Calculations on an arsenic–vacancy defect pair (AsGe–VGe) in rutile GeO2 (P42/mnm, no. 136) (charge -2, spin 1/2, about C1 symmetry, nucleus: O with 2 Ge at 1.77 Å, 2.78 Å from the atom with the most spin) with DD-PBE0 on HSE06 geometries (remark: the sign means little, as η is near 1) yield a quadrupolar coupling constant χ of oxygen-17 of -7.01 MHz. Calculations on Ta on Hf's site next to Zr on Hf's site in HfO2 (Pca21) (charge -1, spin 1, about C1 symmetry, nucleus: O with 1 Hf at 2.01 Å, 1 Zr at 2.08 Å and 1 Ta at 2.16 Å, 2.16 Å from the atom with the most spin) with r²SCAN on HSE06 geometries (remark: the electron may be partly the host's own) yield a quadrupolar coupling constant χ of oxygen-17 of 1.72 MHz and an atomic spin population (Voronoi partitioning) of 0.068 electrons. With r²SCAN on HSE06 geometries, we obtain for B on Si's site next to interstitial Na in α-quartz SiO2 (P3221) (charge -1, spin 1/2, about C1 symmetry, nucleus: O with 2 Si at 1.62 to 1.63 Å, 3.26 Å from the atom with the most spin) (remark: this charge is never the stable one) a quadrupolar coupling constant χ of oxygen-17 of -5.35 MHz and an atomic spin population (Voronoi partitioning) of 0.036 electrons. Calculations on a lithium–lithium defect pair (LiMg–LiMg) in B1 MgO (charge 0, spin 1, about D2h symmetry, nucleus: O with 4 Mg at 2.09 to 2.12 Å and 2 Li at 2.38 to 2.39 Å, with the most spin, mean of 2 alike) with r²SCAN on HSE06 geometries (remark: HSE06, which gave the structure, may spread the hole too far) yield a quadrupolar coupling constant χ of oxygen-17 of -11.2 MHz and an atomic spin population (Voronoi partitioning) of 0.579 electrons. With r²SCAN on HSE06 geometries, we obtain for a phosphorus–titanium defect pair (PSi–TiHf) in hafnon (HfSiO4) (charge 0, spin 1/2, about C2v symmetry, nucleus: O with 1 Si at 1.63 Å, 1 Ti at 2.10 Å and 1 Hf at 2.25 Å, 2.1 Å from the atom with the most spin, mean of 2 alike) a quadrupolar coupling constant χ of oxygen-17 of -3.07 MHz and an atomic spin population (Voronoi partitioning) of -0.004 electrons. With DD-PBE0 on HSE06 geometries, we obtain for Tc on Al's site in alpha-Al2O3 (R-3c) (charge +1, spin 3/2, about C3 symmetry, nucleus: O with 3 Al at 1.86 to 2.01 Å and 1 Tc at 1.96 Å, 1.96 Å from the atom with the most spin, mean of 3 alike) (remark: the sign means little, as η is near 1) a quadrupolar coupling constant χ of oxygen-17 of 2.72 MHz. Calculations on a tantalum–yttrium defect pair (TaHf–YZr) in ordered Hf0.5Zr0.5O2 (Pc, no. 7) (polar orthorhombic phase, Hf and Zr in alternate (001) planes, charge -1, spin 1/2, about C1 symmetry, nucleus: O with 1 Ta at 2.14 Å, 2 Zr at 2.14 to 2.28 Å and 1 Hf at 2.22 Å, 2.14 Å from the atom with the most spin) with r²SCAN on HSE06 geometries yield a quadrupolar coupling constant χ of oxygen-17 of 0.93 MHz and an atomic spin population (Voronoi partitioning) of 0.037 electrons. With DD-PBE0 on HSE06 geometries, we obtain for Ge on Zr's site next to Nb on Zr's site in monoclinic ZrO2 (P21/c) (charge -2, spin 1/2, about C1 symmetry, nucleus: O with 1 Nb at 2.02 Å and 2 Zr at 2.11 to 2.16 Å, 2.02 Å from the atom with the most spin) (remark: the sign means little, as η is near 1) a quadrupolar coupling constant χ of oxygen-17 of 1.60 MHz. Calculations on a zinc–zinc defect pair (ZnGa–ZnGa) in monoclinic Ga2O3 (charge -1, spin 1/2, on the Ga site with 4 O at a mean 1.84 Å and the Ga site with 4 O at a mean 1.84 Å, about Cs symmetry, nucleus: O with 3 Ga at 1.85 to 1.99 Å, 2.55 Å from the atom with the most spin) with r²SCAN on HSE06 geometries yield a quadrupolar coupling constant χ of oxygen-17 of 3.70 MHz and an atomic spin population (Voronoi partitioning) of 0.119 electrons. Calculations on a germanium–vacancy defect pair (GeY–VO) in C-type Y2O3 (charge -2, spin 1/2, on the Y site with 6 O at a mean 2.28 Å, about C1 symmetry, nucleus: O with 3 Y at 2.11 to 2.19 Å, 3.3 Å from the atom with the most spin) with r²SCAN on HSE06 geometries yield a quadrupolar coupling constant χ of oxygen-17 of 1.23 MHz and an atomic spin population (Voronoi partitioning) of 0.027 electrons. Calculations on a phosphorus–hydrogen defect pair (P(Si)–H(i)) in zircon (ZrSiO4) (charge -1, spin 1/2, about C1 symmetry, nucleus: O with 1 Si at 1.61 Å and 2 Zr at 2.20 to 2.22 Å, 2.22 Å from the atom with the most spin) with HSE06 hybrid DFT (remark: this charge is never the stable one; the sign means little, as η is near 1) yield a quadrupolar coupling constant χ of oxygen-17 of 2.70 MHz and an EFG asymmetry parameter η of 0.97. With r²SCAN on HSE06 geometries, we obtain for tungsten at the titanium position (WTi) in antiferrodistortive TiSrO3 (charge +1, spin 1/2, about C1 symmetry, nucleus: O with 1 W at 1.94 Å, 1 Ti at 2.03 Å and 2 Sr at 2.73 to 2.77 Å, 1.94 Å from the atom with the most spin) (remark: some of the distortion may be the host's own) a quadrupolar coupling constant χ of oxygen-17 of -1.39 MHz and an atomic spin population (Voronoi partitioning) of 0.029 electrons.